DFT results

We ran HSE06 on r2SCAN geometries on an In atom (with a share of the trapped electrons; neighbours O at 2.12, 2.23, 2.25 and 2.28 Å; H at 2.03 Å; nearest metal Ga at 2.76 Å; 1.98 Å from the defect) at an O vacancy with one H 2.8 Å away (charge -1; as H on metal; the missing O was bonded to 3 In and 1 Ga; the metals nearest to the vacant site are Ga at 1.4 Å, In at 2.0 Å, In at 2.5 Å, In at 3.6 Å and Ga at 3.9 Å) in amorphous In-Ga-Zn oxide (In:Ga:Zn = 3:1:1) (remark: such values missed their lab check, which had only other elements; a learned potential made the glass; metals trap two of the electrons, and in HSE06 such forms are almost never as stable as charge +1) and found that its quadrupole coupling constant C_Q of ¹¹⁵In is 230 MHz and its asymmetry parameter of the nuclear quadrupole interaction is 0.52.
When an In atom (bonded to 5 O at 2.03 to 2.38 Å) in amorphous In-Ga-Zn oxide (In:Ga:Zn = 2:3:1) (defect-free, quenched sample 4) is calculated with LAK on r2SCAN geometries (remark: such values missed their lab check, which had only other elements; a learned potential made the glass), the quadrupole coupling constant C_Q of ¹¹⁵In is -301 MHz.